Computed values

Formula  Space group  Method  Remark  Magnetization M [μ_B/atom]
O6PbRu2Sn  P4/mmm  LDA  doubtful: the cell isn't fully relaxed  0.1
AlBiCe2O6  P4/mmm  PBEsol  -  0.2